Calculated properties

When BH$_3$* → BH$_2$* + H* on Mo(110) already carrying 2.9 × 10¹⁴ (CH$_3$)$_3$CN/cm² (supercell area of 1.75 nm²) is calculated with rev-vdW-DF2 (remark: the barrier may be too high, as the path starts above the reactants' lowest state), the breaking B-H bond distance at the TS is 1.80 Å, the rigid-slab imaginary frequency at the first-order saddle point, given as a positive number is 646 cm⁻¹, the net Bader charge of the adsorbate at the transition state is -0.93 e and the ZPE correction to the forward barrier is -0.10 eV.